First-principles data

With r2SCAN with HSE06 band edges, we obtain for substitutional niobium on the zirconium site in monoclinic zirconium oxide a zero phonon line (hole capture at charge 0) of 3.78 eV, a relaxation energy (hole capture at charge 0) of 0.80 eV, a mean phonon energy (hole capture at charge 0) of 79 meV, a lower bound on the Huang Rhys factor (hole capture at charge 0) of 10.1, a classical barrier to nonradiative capture (hole capture at charge 0) of 2.75 eV and an emission peak if radiative (hole capture at charge 0) of 2.97 eV.
Calculations on a vacant antimony site in cubic RhSbSe (P2_13) with r2SCAN with HSE06 band edges yield a transition level above valence band (+1/0) of 0.63 eV, a transition level below conduction band (+1/0) of 0.56 eV, a transition level above valence band (0/-1) of 0.85 eV, a transition level below conduction band (0/-1) of 0.34 eV, a transition level above valence band (-1/-2) of 0.94 eV and a transition level below conduction band (-1/-2) of 0.26 eV.
Calculations on beta-hafnium oxide phosphate with r2SCAN yield an energy above hull of 5 meV/atom, a cohesive energy of 6.58 eV/atom, a density of 5.50 g/cm³ and a formation energy with spin-orbit coupling of -3.112 eV/atom.
Calculations on the (100) surface of Ba2YNbO6 (Fm-3m) (ending in O over 2 Ba, from the bulk band edges) with r2SCAN yield an electron affinity of 0.77 eV.
Calculations on an antimony antisite on the lanthanum site in orthorhombic LaSb3O9 (Cmcm) (at the chemical potential limit most favorable to the defect) with r2SCAN with HSE06 band edges (remark: further charges may be stable) yield a formation energy with Fermi level in mid gap of 0.81 eV.
Calculations on the (11-20) facet of 2H-barium nickelate (top layer O, then BaNiO) with r2SCAN+U yield an outer atoms move out from slab middle (O) of -0.14 Å.
With HSE06, we obtain for substitutional sulfur on the oxygen site adjacent to substitutional calcium on the hafnium site in baddeleyite-type hafnium dioxide a binding energy (positive if they attract) (Fermi level at mid-gap) of 0.37 eV and a binding energy (positive if they attract) (Fermi level at the conduction band's bottom) of 0.26 eV.
Calculations on substitutional chromium on the calcium site in tetragonal Sr4CaO5 (strontium calcium oxide) (I4/m) with r2SCAN with HSE06 band edges (remark: further charges may be stable) yield a transition level above valence band (+1/0) of 3.20 eV and a transition level below conduction band (+1/0) of 1.69 eV.